{"compound": "Ruddlesden-Popper O4SnSr2", "space_group": "I4/mmm", "method": "PBEsol", "hole effective mass (harmonic mean over directions) [mₑ]": 1.311}
{"compound": "ordered InGa0.5Al0.5S3", "space_group": "P-6m2", "system": "at 0.5 GPa", "method": "PBEsol", "remark": "doubtful", "hole effective mass (harmonic mean over directions) [mₑ]": 0.794}
{"compound": "GaInO3", "space_group": "Cm", "method": "LDA", "hole effective mass (harmonic mean over directions) [mₑ]": 1.820}
{"compound": "BiO2TeY", "space_group": "I4mm", "method": "r²SCAN", "hole effective mass (harmonic mean over directions) [mₑ]": 0.420}